{"formula": "the reaction Al(CH3)Cl2* → AlCl2* + CH3* on Al-terminated Ni2Al3(10-11)", "xc": "rev-vdW-DF2", "TS Al···C distance (bond cleavage) [Å]": 2.63, "modulus of the imaginary harmonic frequency of the transition structure on a rigid slab [cm-1]": 28, "net atomic Bader charges summed over the adsorbate in the transition state [e]": -1.43, "E_ZPE(TS) − E_ZPE(IS) [eV]": -0.02}
{"formula": "loss of CH₃CH(CH₂)CH₃ from cyclopentadienyl Al(CH₃CH(CH₂)CH₃)2(Cp)* to give Al(CH₃CH(CH₂)CH₃)(Cp)* and CH₃CH(CH₂)CH₃* on the Al termination of NiAl(100)", "xc": "rev-vdW-DF2", "TS Al···C distance (bond cleavage) [Å]": 3.61, "modulus of the imaginary harmonic frequency of the transition structure on a rigid slab [cm-1]": 88, "net atomic Bader charges summed over the adsorbate in the transition state [e]": -3.12, "E_ZPE(TS) − E_ZPE(IS) [eV]": -0.04}
{"formula": "reaction AlH(MeCp)* → AlH* + (MeCp)* on Al-terminated D023-ZrAl3(110)", "xc": "rev-vdW-DF2", "TS Al···C distance (bond cleavage) [Å]": 2.41, "modulus of the imaginary harmonic frequency of the transition structure on a rigid slab [cm-1]": 36, "net atomic Bader charges summed over the adsorbate in the transition state [e]": -0.69, "E_ZPE(TS) − E_ZPE(IS) [eV]": -0.04}